Formula & Symmetry & System & Theory & Remark & Result & observed \\
\hline
Sb$_{2}$Te$_{2}$S & R3m & - & rev-vdW-DF2 & - & elastic modulus C$_{33}$ 56.71 GPa; elastic modulus C$_{44}$ 38.47 GPa; Poisson's ratio ν$_{H}$ in the Hill approximation 0.253 & - \\
Sn4GeSi3 & Pmm2 & +2.4% biaxial strain in the (010) plane & PET-OMat-S (machine-learned potential) & - & strain energy 10.28 meV per atom; average in-plane stress (σ$_{xx}$ + σ$_{yy}$)/2 (tensile > 0) 2.390 GPa & - \\
InBAl$_{2}$P$_{4}$ & Pmm2 & - & PET-OMAD-S (machine-learned potential) & - & formation enthalpy -0.30 eV atom⁻¹ & - \\
LaH3 & Fm-3m & -1% uniaxial strain along [110] & LDA (VWN) & doubtful & DOS within ~0.2 eV of E$_{F}$ 0.036 states/eV per atom & - \\
Al2AsSb & P-4m2 & -3% uniaxial strain along [100] & GGA-PBEsol & - & m$_{e}$* 0.14 m_0 & - \\
Pb3Cd2Se5 & C2/m & -2% biaxial strain in the (001) plane & r²SCAN & - & longest Cd bond length in the first coordination shell 3.006 Å; lattice strain perpendicular to the (001) planes 1.521 % & - \\
TiCoGe & P$\bar{6}$2m & under biaxial strain of +1.5% in the (0001) plane, other dimensions fixed & GGA-PBEsol & - & DOS within ~0.2 eV of E$_{F}$ 0.951 states/eV per atom; electron spin polarization in an energy window around E$_{F}$ 1.25 %; maximum spin magnetic moment on a single atom 0.036 μ_B & - \\
Hg2AsI & R3m & - & GGA-PBEsol & - & theoretical density 7.500 g/cc; mean nearest-neighbor separation 2.674 Å; unit cell dimension a 4.499 Å; unit cell dimension c 22.85 Å; mean distance between the iodine site and the 4 closest atoms 3.126 Å & - \\
WMoO4 & P-3m1 & - & PBE+D3(BJ) & - & directionally averaged hole effective mass (harmonic mean) 0.542 m_0; G$_{H}$ 58.21 GPa; polycrystalline Young's modulus (Hill) 147.6 GPa; elastic modulus C$_{11}$ 504.9 GPa; elastic modulus C$_{12}$ 174.1 GPa & - \\
In$_{6}$PAs$_{5}$ & Cm & - & r²SCAN & doubtful: the gap is so narrow that the bands may be inverted & m$_{e}$* 0.02 m_0 & - \\
HgSiNSb & P3m1 & - & r2SCAN+rVV10 & - & theoretical band gap 0.00 eV & - \\
GaAlN$_{2}$ & P3m1 & - & MACE-MPA-0 (machine-learned potential) & - & energy relative to the Cm phase 5.38 meV per atom & - \\
ReSb$_{4}$ & P$\bar{1}$ & (100) in-plane biaxial strain of -1% & GGA-PBEsol & - & unit cell dimension a 6.367 Å; b 6.982 Å; unit cell dimension c 7.028 Å; theoretical density 8.704 g/cc; mean nearest-neighbor separation 2.640 Å; shortest Re–neighbor distance in the first coordination shell 2.617 Å & - \\
Hf$_{2}$Au$_{3}$Ga$_{3}$ & Amm2 & - & GGA-PBEsol & - & atomic volume 17.2 Å3/atom & - \\
AuCo9In2 & Cmmm & at 6 GPa & optB88-vdW & - & DOS within ~0.4 eV of E$_{F}$ 1.458 states/eV per atom; electron spin polarization in an energy window around E$_{F}$ -75.14 %; maximum spin magnetic moment on a single atom 1.522 μ_B & - \\
CoRu$_{3}$ & R$\bar{3}$m & - & MACE-MPA-0 (machine-learned potential) & - & formation enthalpy 0.18 eV atom⁻¹ & - \\
1T-TaSe2 & P-3m1 & - & r2SCAN+rVV10 & - & bulk modulus B 43 GPa & TaSe2 (phase not stated): bulk modulus = 44 GPa \\
cubic CdS & F$\bar{4}$3m & shear strain of +3% between the [001] and [110] directions & PBE+D3 & - & strain energy 1.789 meV per atom; τ 0.746 GPa & - \\
SnWTe$_{8}$ & P422 & - & PET-OMat-S (machine-learned potential) & - & softest optical mode frequency at q = 0 (negative if unstable) 20.86 cm-1 & - \\
MgCd$_{2}$BeTe$_{4}$ & Cm & - & GGA-PBE & - & theoretical density 4.973 g/cc; mean nearest-neighbor separation 2.653 Å; unit cell dimension a 14.88 Å; b 4.460 Å; unit cell dimension c 7.838 Å; angle β between the conventional lattice vectors a and c 99.39 deg & - \\
CaOsO$_{3}$ & I4/mcm & +2.25% [110] uniaxial strain & PET-MAD-S 1.6 (machine-learned potential) & - & atomic volume 11.8 Å3/atom & - \\
delafossite AgTaN$_{2}$ & - & (11$\bar{2}$0) in-plane biaxial strain of -0.5% & GGA-PBEsol & - & theoretical lowest direct band-gap energy E$_{dir}$ 1.145 eV & - \\
ScInN2 & Pmn21 & +1.6% uniaxial strain along [001] & LDA & - & atomic volume 14.5 Å3/atom & - \\
W$_{2}$C & P$\bar{3}$1m & (0001) in-plane biaxial strain of -0.75% & rSCAN & - & DOS within ~0.2 eV of E$_{F}$ 0.549 states/eV per atom; strain energy 2.196 meV per atom; average in-plane stress (σ$_{xx}$ + σ$_{yy}$)/2 (tensile > 0) -3.890 GPa & - \\